Simulation summary

Formula  Space group  System  Method  Remark  Result
RbKCdO$_2$  I4mm  (001) in-plane biaxial strain of +1.5%  r2SCAN  -  directional harmonic mean hole mass ⟨1/m$_h$*⟩⁻¹ 2.219 m_e; median optical transition energy 5.923 eV; strain energy 1.125 meV/atom; average in-plane stress (tensile positive) 0.627 GPa
CaBi$_2$TiO$_6$  P$\bar{6}$m2  -  PBEsol  doubtful: the gap is so narrow that the bands may be inverted  directional harmonic mean hole mass ⟨1/m$_h$*⟩⁻¹ 6.543 m_e
C$_2$Cl$_4$N$_3$P  Cmcm  at p = 1 GPa  r²SCAN+D3(BJ)  -  directional harmonic mean hole mass ⟨1/m$_h$*⟩⁻¹ 1.627 m_e
ScInSe$_2$O$_8$  P$\bar{3}$m1  -  MS2  doubtful  directional harmonic mean hole mass ⟨1/m$_h$*⟩⁻¹ 3.793 m_e
CsAlSe$_2$  C2/c  -  r2SCAN  -  directional harmonic mean hole mass ⟨1/m$_h$*⟩⁻¹ 1.512 m_e; G$_H$ 7.38 GPa; isotropic Young's modulus in the Voigt–Reuss–Hill (VRH) scheme 19.00 GPa; Poisson's ratio ν$_H$ in the Hill approximation 0.287; polycrystalline longitudinal sound velocity 2.555 km/s
C$_{16}$H$_6$F$_4$N$_2$O$_2$  P2$_1$/c  at p = 6 GPa  optPBE-vdW  doubtful  directional harmonic mean hole mass ⟨1/m$_h$*⟩⁻¹ 2.621 m_e
AgAlS$_2$  Pna2$_1$  uniaxial [001] strain of +3%, laterally clamped  PBEsol  doubtful  directional harmonic mean hole mass ⟨1/m$_h$*⟩⁻¹ 0.722 m_e
BeTe  F-43m  +1.6% biaxial strain in the (111) plane, other dimensions held  PBEsol  -  directional harmonic mean hole mass ⟨1/m$_h$*⟩⁻¹ 0.289 m_e; strain energy 5.223 meV/atom; average in-plane stress (tensile positive) 2.294 GPa
RbGaBr6  P1  -  EV93  doubtful  directional harmonic mean hole mass ⟨1/m$_h$*⟩⁻¹ 3.415 m_e
Mg$_2$CdZn$_2$Se$_5$  I$\bar{4}$m2  -  LMBJ  -  directional harmonic mean hole mass ⟨1/m$_h$*⟩⁻¹ 0.578 m_e
MgBeSnPbAs$_4$  P1  -  r2SCAN  doubtful: the gap is so narrow that the bands may be inverted  directional harmonic mean hole mass ⟨1/m$_h$*⟩⁻¹ 0.108 m_e
Xe  Im$\bar{3}$m  -  HSE06+D3  doubtful  directional harmonic mean hole mass ⟨1/m$_h$*⟩⁻¹ 2.028 m_e
HfPtS$_3$Te  P3m1  -  MN15-L  -  directional harmonic mean hole mass ⟨1/m$_h$*⟩⁻¹ 1.794 m_e; median optical transition energy 3.283 eV
Ta$_2$O$_5$  P$\bar{1}$  -  LMBJ  doubtful  directional harmonic mean hole mass ⟨1/m$_h$*⟩⁻¹ 3.572 m_e
MnGe$_3$SSe$_3$  Cm  -  PBEsol+U  not the ground state; doubtful: the gap is so narrow that the bands may be inverted  directional harmonic mean hole mass ⟨1/m$_h$*⟩⁻¹ 0.119 m_e
Tl3SeO4F  I4/mcm  +2.4% uniaxial strain along [001]  PBEsol  -  directional harmonic mean hole mass ⟨1/m$_h$*⟩⁻¹ 0.833 m_e; strain energy 0.770 meV/atom; uniaxial stress (+ tensile, − compressive) 0.648 GPa
C$_4$H$_{11}$NO$_2$S  Pmn2$_1$  -  r²SCAN+D3(BJ)-ATM  -  directional harmonic mean hole mass ⟨1/m$_h$*⟩⁻¹ 1.506 m_e
Rb$_2$KCu$_3$Bi$_2$  R$\bar{3}$m  -  PBEsol  -  directional harmonic mean hole mass ⟨1/m$_h$*⟩⁻¹ 0.655 m_e; G$_H$ 7.18 GPa; isotropic Young's modulus in the Voigt–Reuss–Hill (VRH) scheme 19.12 GPa; elastic modulus C$_{11}$ 30.79 GPa; elastic modulus C$_{12}$ 12.89 GPa
Zn2Ti2SnO8  C2/m  -  r2SCAN  doubtful  directional harmonic mean hole mass ⟨1/m$_h$*⟩⁻¹ 1.709 m_e
AgIn$_3$P$_2$Se$_2$  P$\bar{4}$m2  -  r2SCAN  -  directional harmonic mean hole mass ⟨1/m$_h$*⟩⁻¹ 0.169 m_e
LiCuAl$_2$Se$_2$S$_2$  C2  -  r2SCAN  doubtful  directional harmonic mean hole mass ⟨1/m$_h$*⟩⁻¹ 1.336 m_e
Zr$_2$Pt$_2$GaBi  I$\bar{4}$2d  -  PBEsol  -  directional harmonic mean hole mass ⟨1/m$_h$*⟩⁻¹ 0.506 m_e; G$_H$ 57.70 GPa; isotropic Young's modulus in the Voigt–Reuss–Hill (VRH) scheme 152.0 GPa; elastic modulus C$_{11}$ 201.8 GPa; elastic modulus C$_{12}$ 107.6 GPa
KBa$_2$O$_6$I  R$\bar{3}$  +1.6% uniaxial strain parallel to [11$\bar{2}$0]  r2SCAN  doubtful: the cells may differ in a second way, such as a distortion that only some of them made, so their differences needn't come from the stated change  directional harmonic mean hole mass ⟨1/m$_h$*⟩⁻¹ 2.327 m_e; strain energy 0.559 meV/atom; uniaxial stress (+ tensile, − compressive) 1.029 GPa
Pb$_5$CdSeTe$_5$  P3m1  (0001) in-plane biaxial strain of -0.8%  PBEsol  -  directional harmonic mean hole mass ⟨1/m$_h$*⟩⁻¹ 0.186 m_e; strain energy 0.826 meV/atom; average in-plane stress (tensile positive) -0.510 GPa
Ag$_2$MgSiO$_4$  I$\bar{4}$  at p = 4 GPa  WC  doubtful  directional harmonic mean hole mass ⟨1/m$_h$*⟩⁻¹ 2.323 m_e
SnGeSi$_2$O$_8$  Pm  -  r2SCAN  -  directional harmonic mean hole mass ⟨1/m$_h$*⟩⁻¹ 1.388 m_e
Na$_2$MgSnS$_4$  I$\bar{4}$2m  -  TASK  doubtful  directional harmonic mean hole mass ⟨1/m$_h$*⟩⁻¹ 0.845 m_e
Cs$_4$Rb$_4$ZnHgBi$_4$  C2/m  -  r²SCAN+D3(BJ)  doubtful  directional harmonic mean hole mass ⟨1/m$_h$*⟩⁻¹ 1.216 m_e
Sr$_2$CN$_2$H$_2$  P$\bar{3}$m1  -  PBEsol  -  directional harmonic mean hole mass ⟨1/m$_h$*⟩⁻¹ 1.322 m_e; G$_H$ 15.50 GPa; isotropic Young's modulus in the Voigt–Reuss–Hill (VRH) scheme 42.16 GPa; elastic modulus C$_{11}$ 78.89 GPa; elastic modulus C$_{12}$ 29.09 GPa
YAlCO  R$\bar{3}$m  -1.6% uniaxial strain parallel to [11$\bar{2}$0]  PBEsol  -  directional harmonic mean hole mass ⟨1/m$_h$*⟩⁻¹ 0.420 m_e; strain energy 2.966 meV/atom; uniaxial stress (+ tensile, − compressive) -4.436 GPa
C8H7SbSe2  P21  -  r²SCAN+rVV10  -  directional harmonic mean hole mass ⟨1/m$_h$*⟩⁻¹ 1.902 m_e
C6H2B2Cl2O4  P-1  at 2 GPa  r²SCAN+D3(BJ)  doubtful  directional harmonic mean hole mass ⟨1/m$_h$*⟩⁻¹ 1.464 m_e